When WMn3B4 (space group P2_1/m, No. 11) is calculated with r²SCAN, the maximum atomic magnetic moment μ_max is 2.56 μB, the volume magnetization μ_0M is 1.19 T, the magnitude of the spin polarization at the Fermi level is 8 % and the energy of the lowest non-ferromagnetic order relative to the ferromagnetic state is 23 meV per magnetic atom. We ran r²SCAN on Ge3SiO8 (space group P2_1/c, No. 14) and found that its enthalpy of formation is -2.06 eV per atom. When the (010) surface of GaAl2Sb3 (space group Cc, No. 9) is calculated with r²SCAN+rVV10, the specific surface energy is 0.71 J m-2. We ran r²SCAN+rVV10 on Cs2NaInSb2 (space group Ibam, No. 72) and found that its volumetric mass density is 4.65 g/cc, its decomposition energy (negative if stable) is -74 meV/atom and its E_coh is 2.47 eV per atom. When CrWO4 (space group Cmmm) is calculated with r²SCAN+U, the enthalpy of formation is -2.26 eV per atom. When rubidium tantalate (space group Fd-3m, No. 227) is calculated with r²SCAN, the volumetric mass density is 6.84 g/cc, the decomposition energy (negative if stable) is 7 meV/atom and the E_coh is 6.29 eV per atom. We ran r²SCAN on Ba2AgO4 (space group I4/mmm, No. 139) and found that its volumetric mass density is 6.56 g/cc, its decomposition energy (negative if stable) is 43 meV/atom, its E_coh is 4.38 eV per atom and its density of states at the Fermi level is 0.09 per eV per atom. When Ba2IrB (space group Cmcm, No. 63) is calculated with optB86b-vdW, the enthalpy of formation is -0.11 eV per atom. We ran HSEsol on Pb4CuSe4Br (space group P3m1, No. 156) and found that its enthalpy of formation is -0.57 eV per atom. We ran r²SCAN on the (010) surface of Ti2Nb2O9 (space group Pmmn, No. 59) and found that its specific surface energy is 0.72 J m-2. When HgAl2GeAs4 (space group I-42m, No. 121) is calculated with r²SCAN+rVV10, the enthalpy of formation is -0.29 eV per atom. We ran r²SCAN+U, of the electrons alone, at long wavelengths on VO2F (space group Pmm2) and found that its birefringence δ is 0.821 and its index of refraction is 1.991. We ran r²SCAN on CaAlO(BO3) (space group Ccc2) and found that its modulus of elasticity in shear is 30 GPa and its elastic modulus is 81 GPa. We ran r²SCAN+U on Na4Cu2MnTiO8 (space group P-1, No. 2) and found that its volume is 10.4 Å³/atom. We ran r²SCAN on lithiated spinel LiTiO2 (spin polarization neglected) and found that its enthalpy of formation is -2.83 eV per atom. We ran HSE on AcTaO4 (space group P2_1/c, No. 14) and found that its calculated VBM–CBM gap is 4.97 eV. We ran r²SCAN on Li2CoSi3 (space group P6_3/mmc, No. 194) and found that its volume is 13.0 Å³/atom. We ran r²SCAN+rVV10 on HgGeSe3 (space group C222_1, No. 20) and found that its volume is 27.6 Å³/atom. We ran r²SCAN on ScHf3C4 (space group Pm-3m, No. 221) and found that its modulus of elasticity in shear is 161 GPa and its elastic modulus is 389 GPa. When the (101) surface of Pr2BC2 (space group I4/mmm, No. 139) is calculated with r²SCAN, the work function is 2.27 eV. When Lu2ScAl5O12 (space group I4_1/acd, No. 142) is calculated with r²SCAN, the volume is 10.3 Å³/atom. When Zn2InOF5 (space group Cmmm, No. 65) is calculated with r²SCAN+rVV10 (remark: or more), the largest principal effective mass of holes is 50 m_e. We ran r²SCAN on the (11-20) surface of AlGeP (space group P3m1) and found that its specific surface energy is 1.08 J m-2. We ran r²SCAN+rVV10 on In4Se2S (space group Pnnm, No. 58) and found that its enthalpy of formation is -0.56 eV per atom. We ran Boltzmann equation in PET-MAD, on a structure that the potential relaxed and DFT didn't on Zn2SeS (space group P-4m2, No. 115) (temperature: 300) and found that its relative coherence contribution to the lattice thermal conductivity at 300 K (BTE, machine-learned potential) is 0.00 %, its 4ph share of the total scattering rate of heat-carrying phonons at 300 K (phonon BTE with an ML potential) is 13.0 %, its MFP below which phonons contribute 50% of κ_lat at 300 K (ML potential, BTE) is 318.6 nm, its a-axis lattice thermal conductivity at 300 K (BTE, machine-learned potential) is 20.62 W/m·K, its κ_lat along the b axis at 300 K from the phonon Boltzmann equation with a machine-learned potential is 20.62 W/m·K and its κ_L along c at 300 K (MLIP-BTE) is 18.88 W/m·K. We ran TASK on AgHgZnInSeS3 (space group Pc) and found that its calculated VBM–CBM gap is 1.53 eV. When AlSnF5 (space group P2_1/c, No. 14) is calculated with r²SCAN, the enthalpy of formation is -3.23 eV per atom. We ran r²SCAN+rVV10 with the gap of HSE06, with independent particles on Pt2HfS4 (space group I4_1/a, No. 88) and found that its film k at 248 nm is 1.74 and its film refractive index at 248 nm is 3.26. When sodium dimolybdate (space group Cmce, No. 64) is calculated with r²SCAN, the volumetric mass density is 3.71 g/cc, the decomposition energy (negative if stable) is -18 meV/atom and the E_coh is 5.23 eV per atom. Measurements on it find a density of 3.53 g/cm³ (orthorhombic). We ran r²SCAN on MgNi2Sn (space group Fm-3m) and found that its enthalpy of formation is -0.23 eV per atom. When TiTaB2 (space group I4_1md, No. 109) is calculated with r²SCAN, the enthalpy of formation is -0.89 eV per atom. We ran r²SCAN on the (001) surface of P2O5 (space group P4122) and found that its IP is 8.50 eV.